L12 FePt₃ [Pm3̄m], -1.6% biaxial strain in the (001) plane / PBEsol (remark: not the ground state) / net spin moment 1.06 μB per atom [lab value: unstrained FePt3 (disordered, Fm-3m): saturation moment per atom 1 μB (disordered by plastic deformation, 24.9 at.% Fe)]